Calculated properties

At the binary-encounter-Bethe (BEB) theory on G0W0 levels//ωB97X-D3(BJ) level, gaseous TaCl2Br3 (name: tribromodichlorotantalum) (remark: not checked against measurements) shows a total ionization cross section at an incident electron energy of 12 eV of 0.822 Å², a total ionization cross section at an incident electron energy of 15 eV of 4.44 Å², a total ionization cross section at an incident electron energy of 20 eV of 10.7 Å², a total ionization cross section at an incident electron energy of 30 eV of 18.2 Å², a total ionization cross section at an incident electron energy of 50 eV of 23.3 Å² and a total ionization cross section at an incident electron energy of 70 eV of 23.8 Å².

At the binary-encounter-Bethe (BEB) theory on G0W0 levels//ωB97X-D3(BJ) level, gaseous PbOCl2 (name: dichlorooxolead) (remark: not checked against measurements; too low, as an outer core shell is left out) shows a total ionization cross section at an incident electron energy of 12 eV of 0.166 Å², a total ionization cross section at an incident electron energy of 15 eV of 1.70 Å², a total ionization cross section at an incident electron energy of 20 eV of 4.63 Å², a total ionization cross section at an incident electron energy of 30 eV of 8.47 Å², a total ionization cross section at an incident electron energy of 50 eV of 11.5 Å² and a total ionization cross section at an incident electron energy of 70 eV of 12.0 Å².

According to binary-encounter-Bethe (BEB) theory on G0W0 levels//ωB97X-D3(BJ), gaseous AsH2(OH) (name: hydroxyarsine) (remark: not checked against measurements) has a total ionization cross section at an incident electron energy of 12 eV of 0.272 Å², a total ionization cross section at an incident electron energy of 15 eV of 1.11 Å², a total ionization cross section at an incident electron energy of 20 eV of 2.62 Å², a total ionization cross section at an incident electron energy of 30 eV of 4.75 Å², a total ionization cross section at an incident electron energy of 50 eV of 6.37 Å² and a total ionization cross section at an incident electron energy of 70 eV of 6.67 Å².

At the binary-encounter-Bethe (BEB) theory on G0W0 levels//ωB97X-D3(BJ) level, gaseous HfF4(PH3) (name: tetrafluoro(phosphine)hafnium) (remark: not checked against measurements) shows a total ionization cross section at an incident electron energy of 12 eV of 0.00605 Å², a total ionization cross section at an incident electron energy of 15 eV of 0.339 Å², a total ionization cross section at an incident electron energy of 20 eV of 2.75 Å², a total ionization cross section at an incident electron energy of 30 eV of 6.74 Å², a total ionization cross section at an incident electron energy of 50 eV of 10.6 Å² and a total ionization cross section at an incident electron energy of 70 eV of 12.1 Å².

According to binary-encounter-Bethe (BEB) theory on G0W0 levels//ωB97X-D3(BJ), gaseous TaO2(OH) (name: hydroxodioxotantalum) (remark: not checked against measurements) has a total ionization cross section at an incident electron energy of 12 eV of 0.202 Å², a total ionization cross section at an incident electron energy of 15 eV of 1.41 Å², a total ionization cross section at an incident electron energy of 20 eV of 3.57 Å², a total ionization cross section at an incident electron energy of 30 eV of 6.49 Å², a total ionization cross section at an incident electron energy of 50 eV of 9.14 Å² and a total ionization cross section at an incident electron energy of 70 eV of 10.0 Å².

At the binary-encounter-Bethe (BEB) theory on Hartree-Fock orbitals with an ωB97M-V threshold level, gaseous ReO3 (name: rhenium trioxide) (remark: not checked against measurements; its ionization threshold is unsure) shows a total ionization cross section at an incident electron energy of 12 eV of 0.0532 Å², a total ionization cross section at an incident electron energy of 15 eV of 0.358 Å² and a total ionization cross section at an incident electron energy of 20 eV of 1.56 Å².

According to binary-encounter-Bethe (BEB) theory on G0W0 levels//ωB97X-D3(BJ), gaseous GeMe(OH)3 (name: trihydroxy(methyl)germane) (remark: not checked against measurements) has a total ionization cross section at an incident electron energy of 12 eV of 0.0633 Å², a total ionization cross section at an incident electron energy of 15 eV of 0.946 Å², a total ionization cross section at an incident electron energy of 20 eV of 3.44 Å², a total ionization cross section at an incident electron energy of 30 eV of 7.30 Å², a total ionization cross section at an incident electron energy of 50 eV of 10.8 Å² and a total ionization cross section at an incident electron energy of 70 eV of 11.9 Å².

At the binary-encounter-Bethe (BEB) theory on G0W0 levels//ωB97X-D3(BJ) level, gaseous ScCl3(PMe3) (name: trichloro(trimethylphosphine)scandium) (remark: not checked against measurements) shows a total ionization cross section at an incident electron energy of 12 eV of 0.677 Å², a total ionization cross section at an incident electron energy of 15 eV of 4.25 Å², a total ionization cross section at an incident electron energy of 20 eV of 10.7 Å², a total ionization cross section at an incident electron energy of 30 eV of 19.5 Å², a total ionization cross section at an incident electron energy of 50 eV of 26.0 Å² and a total ionization cross section at an incident electron energy of 70 eV of 27.0 Å².

At the binary-encounter-Bethe (BEB) theory on G0W0 levels//ωB97X-D3(BJ) level, gaseous SiCl4(NHMe2) (name: tetrachloro(dimethylamine)silicon) (remark: not checked against measurements) shows a total ionization cross section at an incident electron energy of 12 eV of 0.531 Å², a total ionization cross section at an incident electron energy of 15 eV of 3.38 Å², a total ionization cross section at an incident electron energy of 20 eV of 9.31 Å², a total ionization cross section at an incident electron energy of 30 eV of 17.6 Å², a total ionization cross section at an incident electron energy of 50 eV of 24.1 Å² and a total ionization cross section at an incident electron energy of 70 eV of 25.2 Å².

According to binary-encounter-Bethe (BEB) theory on G0W0 levels//ωB97X-D3(BJ), gaseous CF3CH=CF2 (name: 1,1,3,3,3-pentafluoropropene) (remark: not checked against measurements) has a total ionization cross section at an incident electron energy of 12 eV of 0.0495 Å², a total ionization cross section at an incident electron energy of 15 eV of 0.286 Å², a total ionization cross section at an incident electron energy of 20 eV of 1.44 Å², a total ionization cross section at an incident electron energy of 30 eV of 4.64 Å², a total ionization cross section at an incident electron energy of 50 eV of 8.34 Å² and a total ionization cross section at an incident electron energy of 70 eV of 9.93 Å².